Relaxed structures from a DFT study of CoCl adsorbed on Si-terminated CoSi2(111) precovered with 6.3 I per nm²

They can include metastable forms and reference structures, such as a clean host or a free molecule. Learned potentials proposed many of the starting structures, and made any amorphous part.

A slab (ClCo37I7Si72), relaxed in rev-vdW-DF2 with the first 54 atoms held:
117
Lattice="11.3475 0 0 -5.6737 9.8272 0 0 0 27.5" pbc="T T F"
Si 0 2.184 6
Si 3.783 2.184 6
Si 7.565 2.184 6
Si -1.891 5.46 6
Si 1.891 5.46 6
Si 5.674 5.46 6
Si -3.782 8.735 6
Si 0 8.735 6
Si 3.783 8.735 6
Co 1.891 1.092 6.772
Co 5.674 1.092 6.772
Co 9.456 1.092 6.772
Co 0 4.368 6.772
Co 3.783 4.368 6.772
Co 7.565 4.368 6.772
Co -1.891 7.643 6.772
Co 1.891 7.643 6.772
Co 5.674 7.643 6.772
Si 0 0 7.544
Si 3.783 0 7.544
Si 7.565 0 7.544
Si -1.891 3.276 7.544
Si 1.891 3.276 7.544
Si 5.674 3.276 7.544
Si -3.783 6.552 7.544
Si 0 6.552 7.544
Si 3.783 6.552 7.544
Si 1.891 1.092 9.088
Si 5.674 1.092 9.088
Si 9.456 1.092 9.088
Si 0 4.368 9.088
Si 3.783 4.368 9.088
Si 7.565 4.368 9.088
Si -1.891 7.643 9.088
Si 1.891 7.643 9.088
Si 5.674 7.643 9.088
Co 0 0 9.861
Co 3.783 0 9.861
Co 7.565 0 9.861
Co -1.891 3.276 9.861
Co 1.891 3.276 9.861
Co 5.674 3.276 9.861
Co -3.783 6.552 9.861
Co 0 6.552 9.861
Co 3.783 6.552 9.861
Si 0 2.184 10.633
Si 3.783 2.184 10.633
Si 7.565 2.184 10.633
Si -1.891 5.46 10.633
Si 1.891 5.46 10.633
Si 5.674 5.46 10.633
Si -3.782 8.735 10.633
Si 0 8.735 10.633
Si 3.783 8.735 10.633
Si 0.002 0.003 12.183
Si -1.886 3.271 12.184
Si 1.892 3.272 12.183
Si 5.681 3.252 12.168
Si -3.756 6.561 12.167
Si 0.004 6.56 12.174
Si 3.773 6.555 12.165
Si -1.872 9.819 12.175
Si 1.886 9.814 12.175
Co 5.694 5.451 12.873
Co 0.001 2.184 12.982
Co 3.793 2.163 12.96
Co 7.568 2.162 12.96
Co -1.876 5.463 12.963
Co 1.879 5.468 12.963
Co -3.758 8.744 12.957
Co 0.006 8.732 13.006
Co 3.769 8.735 12.966
Si 3.791 4.368 13.634
Si 5.683 7.641 13.64
Si 1.892 1.097 13.722
Si 5.675 1.093 13.745
Si 9.457 1.089 13.737
Si 0 4.368 13.741
Si 7.57 4.357 13.682
Si -1.891 7.642 13.737
Si 1.892 7.641 13.749
Si 5.678 5.462 15.098
Si 3.813 2.209 15.241
Si 7.534 2.192 15.241
Si -1.923 5.471 15.238
Si 1.909 5.472 15.236
Si -3.781 8.726 15.232
Si 3.791 8.707 15.239
Si -0.013 2.196 15.267
Si 0.006 8.727 15.277
Co 3.815 4.408 15.911
Co 5.676 7.623 15.922
Co 7.521 4.361 16.004
Co 1.86 1.13 16.059
Co 5.642 1.121 16.142
Co 9.426 1.109 16.093
Co -0.035 4.387 16.109
Co -1.939 7.665 16.127
Co 1.876 7.641 16.16
Si 3.751 0.023 16.56
Si 7.561 0.005 16.56
Si 1.969 3.337 16.572
Si 9.356 3.325 16.601
Si -0.026 6.553 16.585
Si 5.677 9.76 16.561
Si 3.827 6.533 16.689
Si 7.524 6.533 16.675
Si 5.626 3.319 16.773
Co 5.679 5.547 17.502
I 6.322 0.711 18.702
I 10.042 0.708 18.681
I 2.52 0.784 18.686
I 0.556 3.982 18.702
I -1.458 7.128 18.692
I 2.398 7.248 18.75
Cl 5.101 3.821 18.941
I 6.276 7.052 19.501

A slab (ClCo37I7Si72), relaxed in rev-vdW-DF2 with the first 54 atoms held:
117
Lattice="11.3475 0 0 -5.6737 9.8272 0 0 0 27.5" pbc="T T F"
Si 0 2.184 6
Si 3.783 2.184 6
Si 7.565 2.184 6
Si -1.891 5.46 6
Si 1.891 5.46 6
Si 5.674 5.46 6
Si -3.782 8.735 6
Si 0 8.735 6
Si 3.783 8.735 6
Co 1.891 1.092 6.772
Co 5.674 1.092 6.772
Co 9.456 1.092 6.772
Co 0 4.368 6.772
Co 3.783 4.368 6.772
Co 7.565 4.368 6.772
Co -1.891 7.643 6.772
Co 1.891 7.643 6.772
Co 5.674 7.643 6.772
Si 0 0 7.544
Si 3.783 0 7.544
Si 7.565 0 7.544
Si -1.891 3.276 7.544
Si 1.891 3.276 7.544
Si 5.674 3.276 7.544
Si -3.783 6.552 7.544
Si 0 6.552 7.544
Si 3.783 6.552 7.544
Si 1.891 1.092 9.088
Si 5.674 1.092 9.088
Si 9.456 1.092 9.088
Si 0 4.368 9.088
Si 3.783 4.368 9.088
Si 7.565 4.368 9.088
Si -1.891 7.643 9.088
Si 1.891 7.643 9.088
Si 5.674 7.643 9.088
Co 0 0 9.861
Co 3.783 0 9.861
Co 7.565 0 9.861
Co -1.891 3.276 9.861
Co 1.891 3.276 9.861
Co 5.674 3.276 9.861
Co -3.783 6.552 9.861
Co 0 6.552 9.861
Co 3.783 6.552 9.861
Si 0 2.184 10.633
Si 3.783 2.184 10.633
Si 7.565 2.184 10.633
Si -1.891 5.46 10.633
Si 1.891 5.46 10.633
Si 5.674 5.46 10.633
Si -3.782 8.735 10.633
Si 0 8.735 10.633
Si 3.783 8.735 10.633
Si 0.024 0.01 12.179
Si 7.547 0.016 12.182
Si 5.692 3.25 12.17
Si -1.891 3.277 12.188
Si 1.896 3.253 12.177
Si 3.791 6.548 12.162
Si -3.749 6.552 12.171
Si -0.027 6.556 12.181
Si -1.883 9.824 12.166
Co 5.716 5.438 12.906
Co 1.876 5.453 12.906
Co 3.784 8.75 12.91
Co 0.004 2.185 12.988
Co 3.804 2.155 12.964
Co 7.568 2.188 13.017
Co -1.897 5.453 13.027
Co -3.745 8.735 12.964
Co -0.026 8.746 12.981
Si 3.787 4.365 13.598
Si 1.889 7.646 13.635
Si 5.682 7.644 13.611
Si 1.901 1.089 13.723
Si 9.457 1.091 13.734
Si 0.001 4.371 13.741
Si 5.681 1.095 13.774
Si 7.575 4.356 13.796
Si -1.894 7.634 13.779
Si 5.693 5.456 15.143
Si 3.819 2.194 15.245
Si 1.898 5.482 15.17
Si -3.771 8.708 15.244
Si 3.775 8.72 15.177
Si 0.021 2.178 15.269
Si 7.543 2.192 15.312
Si -1.917 5.471 15.323
Si -0.022 8.74 15.253
Co 3.794 4.422 15.846
Co 5.645 7.622 15.87
Co 1.872 7.655 15.928
Co 1.877 1.111 16.065
Co 9.436 1.092 16.08
Co -0.003 4.396 16.096
Co 5.655 1.116 16.192
Co 7.494 4.379 16.241
Co -1.944 7.642 16.209
Si 1.977 3.334 16.51
Si 5.675 9.743 16.517
Si 3.76 0.012 16.608
Si -1.876 3.271 16.58
Si 0.075 6.589 16.616
Si 1.908 9.747 16.599
Si 3.665 6.621 16.706
Si 5.511 3.323 16.784
Si 7.428 6.632 16.759
Co 5.471 5.6 17.484
I 10.051 0.499 18.659
I 6.328 0.647 18.744
I 2.484 0.791 18.706
I 0.873 4.194 18.681
I -1.247 7.28 18.749
I 8.357 3.912 18.767
Cl 4.843 3.82 18.895
I 6.321 7.039 19.452

A slab (ClCo37I7Si72, net moment 0.8 μB), relaxed in rev-vdW-DF2 with the first 54 atoms held:
117
Lattice="11.3475 0 0 -5.6737 9.8272 0 0 0 27.5" pbc="T T F"
Si 0 2.184 6
Si 3.783 2.184 6
Si 7.565 2.184 6
Si -1.891 5.46 6
Si 1.891 5.46 6
Si 5.674 5.46 6
Si -3.782 8.735 6
Si 0 8.735 6
Si 3.783 8.735 6
Co 1.891 1.092 6.772
Co 5.674 1.092 6.772
Co 9.456 1.092 6.772
Co 0 4.368 6.772
Co 3.783 4.368 6.772
Co 7.565 4.368 6.772
Co -1.891 7.643 6.772
Co 1.891 7.643 6.772
Co 5.674 7.643 6.772
Si 0 0 7.544
Si 3.783 0 7.544
Si 7.565 0 7.544
Si -1.891 3.276 7.544
Si 1.891 3.276 7.544
Si 5.674 3.276 7.544
Si -3.783 6.552 7.544
Si 0 6.552 7.544
Si 3.783 6.552 7.544
Si 1.891 1.092 9.088
Si 5.674 1.092 9.088
Si 9.456 1.092 9.088
Si 0 4.368 9.088
Si 3.783 4.368 9.088
Si 7.565 4.368 9.088
Si -1.891 7.643 9.088
Si 1.891 7.643 9.088
Si 5.674 7.643 9.088
Co 0 0 9.861
Co 3.783 0 9.861
Co 7.565 0 9.861
Co -1.891 3.276 9.861
Co 1.891 3.276 9.861
Co 5.674 3.276 9.861
Co -3.783 6.552 9.861
Co 0 6.552 9.861
Co 3.783 6.552 9.861
Si 0 2.184 10.633
Si 3.783 2.184 10.633
Si 7.565 2.184 10.633
Si -1.891 5.46 10.633
Si 1.891 5.46 10.633
Si 5.674 5.46 10.633
Si -3.782 8.735 10.633
Si 0 8.735 10.633
Si 3.783 8.735 10.633
Si 7.555 0.002 12.174
Si 11.337 0.011 12.18
Si 1.876 3.279 12.18
Si 5.673 3.255 12.166
Si 9.451 3.279 12.18
Si -3.765 6.562 12.166
Si -0.007 6.559 12.174
Si 3.768 6.559 12.165
Si -1.88 9.82 12.17
Co 3.78 2.166 12.947
Co 5.685 5.452 12.886
Co -3.768 8.746 12.948
Co -0.012 2.19 12.985
Co 7.561 2.176 12.98
Co -1.887 5.466 12.98
Co 1.875 5.473 12.965
Co 0.002 8.733 12.993
Co 3.763 8.742 12.965
Si 3.78 4.367 13.642
Si 5.673 7.644 13.642
Si 1.881 1.097 13.711
Si 5.668 1.092 13.728
Si 9.446 1.092 13.744
Si -0.005 4.376 13.744
Si 7.562 4.369 13.692
Si -1.895 7.647 13.729
Si 1.887 7.645 13.749
Si 5.649 5.473 15.109
Si 3.774 2.194 15.209
Si 1.906 5.485 15.239
Si -3.796 8.736 15.21
Si 3.767 8.709 15.239
Si -0.002 2.184 15.261
Si 7.526 2.204 15.256
Si -1.93 5.482 15.256
Si 0.002 8.733 15.26
Co 3.775 4.392 15.935
Co 5.648 7.636 15.934
Co 7.505 4.401 16.021
Co 1.84 1.121 16.074
Co 5.621 1.114 16.116
Co 9.418 1.105 16.113
Co -0.032 4.393 16.113
Co -1.938 7.676 16.117
Co 1.861 7.659 16.157
Si 3.737 0.025 16.541
Si 7.538 0.02 16.582
Si 1.948 3.325 16.573
Si 5.567 3.31 16.639
Si 9.412 3.301 16.557
Si -0.031 6.563 16.583
Si 7.479 6.625 16.64
Si 5.659 9.751 16.573
Si 3.857 6.508 16.718
Co 5.757 5.406 17.552
I 10.054 0.702 18.706
I 2.458 0.764 18.676
I 6.202 0.838 18.715
I 0.636 4.045 18.707
I 8.084 4.064 18.692
I -1.41 7.31 18.715
I 2.444 7.324 18.714
Cl 5.255 5.649 19.678

A slab (ClCo37I7Si72, net moment 0.9 μB), relaxed in rev-vdW-DF2 with the first 54 atoms held:
117
Lattice="11.3475 0 0 -5.6737 9.8272 0 0 0 27.5" pbc="T T F"
Si 0 2.184 6
Si 3.783 2.184 6
Si 7.565 2.184 6
Si -1.891 5.46 6
Si 1.891 5.46 6
Si 5.674 5.46 6
Si -3.782 8.735 6
Si 0 8.735 6
Si 3.783 8.735 6
Co 1.891 1.092 6.772
Co 5.674 1.092 6.772
Co 9.456 1.092 6.772
Co 0 4.368 6.772
Co 3.783 4.368 6.772
Co 7.565 4.368 6.772
Co -1.891 7.643 6.772
Co 1.891 7.643 6.772
Co 5.674 7.643 6.772
Si 0 0 7.544
Si 3.783 0 7.544
Si 7.565 0 7.544
Si -1.891 3.276 7.544
Si 1.891 3.276 7.544
Si 5.674 3.276 7.544
Si -3.783 6.552 7.544
Si 0 6.552 7.544
Si 3.783 6.552 7.544
Si 1.891 1.092 9.088
Si 5.674 1.092 9.088
Si 9.456 1.092 9.088
Si 0 4.368 9.088
Si 3.783 4.368 9.088
Si 7.565 4.368 9.088
Si -1.891 7.643 9.088
Si 1.891 7.643 9.088
Si 5.674 7.643 9.088
Co 0 0 9.861
Co 3.783 0 9.861
Co 7.565 0 9.861
Co -1.891 3.276 9.861
Co 1.891 3.276 9.861
Co 5.674 3.276 9.861
Co -3.783 6.552 9.861
Co 0 6.552 9.861
Co 3.783 6.552 9.861
Si 0 2.184 10.633
Si 3.783 2.184 10.633
Si 7.565 2.184 10.633
Si -1.891 5.46 10.633
Si 1.891 5.46 10.633
Si 5.674 5.46 10.633
Si -3.782 8.735 10.633
Si 0 8.735 10.633
Si 3.783 8.735 10.633
Si 3.772 0.003 12.174
Si 7.554 0.011 12.179
Si 1.891 3.256 12.166
Si 5.668 3.279 12.18
Si 9.441 3.279 12.179
Si -0.014 6.559 12.165
Si 3.8 6.562 12.166
Si 7.557 6.559 12.174
Si -5.662 9.821 12.17
Co -0.003 2.166 12.947
Co 1.903 5.453 12.887
Co 3.797 8.746 12.947
Co 3.779 2.178 12.982
Co 7.553 2.191 12.985
Co -1.907 5.473 12.965
Co 5.677 5.466 12.982
Co -3.78 8.734 12.993
Co -0.02 8.742 12.965
Si -0.002 4.367 13.64
Si 1.891 7.645 13.641
Si 1.886 1.093 13.728
Si 5.663 1.092 13.744
Si 9.447 1.097 13.71
Si 3.78 4.369 13.695
Si 7.56 4.377 13.744
Si -1.895 7.646 13.749
Si 5.67 7.648 13.728
Si 1.869 5.472 15.11
Si -0.007 2.195 15.209
Si -1.877 5.486 15.238
Si -0.015 8.709 15.238
Si 3.769 8.736 15.209
Si 3.744 2.206 15.258
Si 7.565 2.184 15.261
Si 5.635 5.482 15.257
Si -3.781 8.734 15.26
Co -0.007 4.394 15.932
Co 1.865 7.636 15.933
Co 3.724 4.401 16.03
Co 1.839 1.116 16.116
Co 5.637 1.104 16.112
Co 9.406 1.121 16.074
Co 7.536 4.394 16.112
Co 5.627 7.676 16.116
Co -1.921 7.661 16.158
Si 11.302 0.026 16.541
Si 3.756 0.021 16.582
Si -1.832 3.326 16.572
Si 1.783 3.313 16.641
Si 5.633 3.299 16.557
Si 3.696 6.626 16.642
Si 7.533 6.564 16.582
Si 1.877 9.751 16.572
Si 0.071 6.51 16.714
Co 1.967 5.415 17.552
I 6.275 0.698 18.706
I 2.42 0.84 18.715
I 10.024 0.764 18.676
I 8.207 4.044 18.706
I 4.32 4.058 18.692
I -1.34 7.325 18.715
I 6.157 7.311 18.715
Cl 1.5 5.677 19.679

A slab (ClCo37I7Si72), relaxed in rev-vdW-DF2 with the first 54 atoms held:
117
Lattice="11.3475 0 0 -5.6737 9.8272 0 0 0 27.5" pbc="T T F"
Si 0 2.184 6
Si 3.783 2.184 6
Si 7.565 2.184 6
Si -1.891 5.46 6
Si 1.891 5.46 6
Si 5.674 5.46 6
Si -3.782 8.735 6
Si 0 8.735 6
Si 3.783 8.735 6
Co 1.891 1.092 6.772
Co 5.674 1.092 6.772
Co 9.456 1.092 6.772
Co 0 4.368 6.772
Co 3.783 4.368 6.772
Co 7.565 4.368 6.772
Co -1.891 7.643 6.772
Co 1.891 7.643 6.772
Co 5.674 7.643 6.772
Si 0 0 7.544
Si 3.783 0 7.544
Si 7.565 0 7.544
Si -1.891 3.276 7.544
Si 1.891 3.276 7.544
Si 5.674 3.276 7.544
Si -3.783 6.552 7.544
Si 0 6.552 7.544
Si 3.783 6.552 7.544
Si 1.891 1.092 9.088
Si 5.674 1.092 9.088
Si 9.456 1.092 9.088
Si 0 4.368 9.088
Si 3.783 4.368 9.088
Si 7.565 4.368 9.088
Si -1.891 7.643 9.088
Si 1.891 7.643 9.088
Si 5.674 7.643 9.088
Co 0 0 9.861
Co 3.783 0 9.861
Co 7.565 0 9.861
Co -1.891 3.276 9.861
Co 1.891 3.276 9.861
Co 5.674 3.276 9.861
Co -3.783 6.552 9.861
Co 0 6.552 9.861
Co 3.783 6.552 9.861
Si 0 2.184 10.633
Si 3.783 2.184 10.633
Si 7.565 2.184 10.633
Si -1.891 5.46 10.633
Si 1.891 5.46 10.633
Si 5.674 5.46 10.633
Si -3.782 8.735 10.633
Si 0 8.735 10.633
Si 3.783 8.735 10.633
Si 0.002 0.002 12.183
Si -1.886 3.271 12.184
Si 1.892 3.272 12.183
Si 5.681 3.251 12.167
Si -3.756 6.561 12.167
Si 0.003 6.56 12.174
Si 3.773 6.554 12.164
Si -1.873 9.819 12.175
Si 1.886 9.814 12.175
Co 5.694 5.45 12.872
Co 0.001 2.184 12.982
Co 3.793 2.162 12.961
Co 7.568 2.161 12.96
Co -1.876 5.463 12.964
Co 1.878 5.468 12.963
Co -3.758 8.743 12.957
Co 0.005 8.731 13.007
Co 3.769 8.734 12.966
Si 3.791 4.367 13.631
Si 5.683 7.64 13.64
Si 1.892 1.096 13.723
Si 5.675 1.092 13.745
Si 9.456 1.088 13.736
Si 0 4.367 13.742
Si 7.571 4.356 13.682
Si -1.891 7.641 13.737
Si 1.891 7.641 13.749
Si 5.679 5.462 15.097
Si 3.813 2.208 15.242
Si 7.534 2.192 15.241
Si -1.922 5.47 15.239
Si 1.907 5.472 15.236
Si -3.781 8.724 15.233
Si 3.79 8.705 15.24
Si -0.013 2.195 15.267
Si 0.004 8.726 15.277
Co 3.814 4.408 15.907
Co 5.675 7.622 15.922
Co 7.523 4.361 16.004
Co 1.86 1.129 16.059
Co 5.642 1.121 16.141
Co 9.426 1.107 16.092
Co -0.036 4.385 16.112
Co -1.94 7.663 16.129
Co 1.875 7.641 16.16
Si 3.751 0.021 16.562
Si 7.561 0.005 16.559
Si 1.969 3.335 16.568
Si 9.356 3.323 16.601
Si -0.027 6.552 16.586
Si 5.676 9.759 16.561
Si 3.826 6.532 16.69
Si 7.523 6.532 16.678
Si 5.625 3.318 16.771
Co 5.677 5.544 17.5
I 6.326 0.716 18.701
I 10.044 0.724 18.681
I 2.522 0.782 18.687
I 0.576 3.989 18.702
I -1.45 7.129 18.695
I 2.407 7.26 18.751
Cl 5.091 3.82 18.938
I 6.283 7.048 19.498

A slab (Co36I7Si72), relaxed in rev-vdW-DF2 with the first 54 atoms held:
115
Lattice="11.3475 0 0 -5.6737 9.8272 0 0 0 27.5" pbc="T T F"
Si 0 2.184 6
Si 3.783 2.184 6
Si 7.565 2.184 6
Si -1.891 5.46 6
Si 1.891 5.46 6
Si 5.674 5.46 6
Si -3.782 8.735 6
Si 0 8.735 6
Si 3.783 8.735 6
Co 1.891 1.092 6.772
Co 5.674 1.092 6.772
Co 9.456 1.092 6.772
Co 0 4.368 6.772
Co 3.783 4.368 6.772
Co 7.565 4.368 6.772
Co -1.891 7.643 6.772
Co 1.891 7.643 6.772
Co 5.674 7.643 6.772
Si 0 0 7.544
Si 3.783 0 7.544
Si 7.565 0 7.544
Si -1.891 3.276 7.544
Si 1.891 3.276 7.544
Si 5.674 3.276 7.544
Si -3.783 6.552 7.544
Si 0 6.552 7.544
Si 3.783 6.552 7.544
Si 1.891 1.092 9.088
Si 5.674 1.092 9.088
Si 9.456 1.092 9.088
Si 0 4.368 9.088
Si 3.783 4.368 9.088
Si 7.565 4.368 9.088
Si -1.891 7.643 9.088
Si 1.891 7.643 9.088
Si 5.674 7.643 9.088
Co 0 0 9.861
Co 3.783 0 9.861
Co 7.565 0 9.861
Co -1.891 3.276 9.861
Co 1.891 3.276 9.861
Co 5.674 3.276 9.861
Co -3.783 6.552 9.861
Co 0 6.552 9.861
Co 3.783 6.552 9.861
Si 0 2.184 10.633
Si 3.783 2.184 10.633
Si 7.565 2.184 10.633
Si -1.891 5.46 10.633
Si 1.891 5.46 10.633
Si 5.674 5.46 10.633
Si -3.782 8.735 10.633
Si 0 8.735 10.633
Si 3.783 8.735 10.633
Si 0.005 0.017 12.173
Si 7.553 0.011 12.177
Si 1.88 3.264 12.17
Si 5.674 3.279 12.177
Si 9.445 3.285 12.177
Si -3.771 6.562 12.173
Si -0.021 6.559 12.17
Si 3.777 6.56 12.173
Si -1.905 9.821 12.166
Co 3.779 2.168 12.942
Co 1.872 5.452 12.917
Co 5.683 5.474 12.936
Co 3.787 8.753 12.939
Co -0.009 2.195 12.988
Co 7.555 2.191 12.981
Co -1.892 5.466 12.994
Co -3.783 8.741 12.986
Co -0.021 8.743 12.958
Si 3.78 4.37 13.64
Si 1.882 1.101 13.717
Si 5.666 1.092 13.722
Si 9.444 1.102 13.723
Si -0.007 4.376 13.73
Si 7.557 4.377 13.726
Si -1.899 7.649 13.741
Si 1.885 7.646 13.654
Si 5.665 7.653 13.7
Si 3.783 2.181 15.202
Si 1.877 5.459 15.17
Si 5.642 5.492 15.202
Si -0.003 8.732 15.223
Si 3.771 8.733 15.204
Si 0.005 2.211 15.261
Si 7.527 2.191 15.258
Si -1.869 5.476 15.268
Si -3.784 8.742 15.253
Co 3.775 4.383 15.944
Co 1.89 7.642 15.961
Co 1.856 1.131 16.09
Co 5.638 1.102 16.107
Co 9.401 1.121 16.079
Co -0.013 4.4 16.13
Co 7.511 4.404 16.086
Co -1.922 7.661 16.144
Co 5.624 7.676 16.063
Si 11.315 0.02 16.521
Si 7.514 6.573 16.55
Si 3.758 0.02 16.558
Si 1.957 3.332 16.578
Si 5.575 3.331 16.568
Si 9.434 3.301 16.554
Si 3.689 6.523 16.596
Si 0.071 6.601 16.623
Si 1.879 9.756 16.592
I 10.017 0.685 18.672
I 2.486 0.828 18.688
I 6.237 0.78 18.71
I 8.127 4.026 18.694
I 0.769 4.207 18.724
I 5.986 7.122 18.683
I -1.315 7.334 18.733
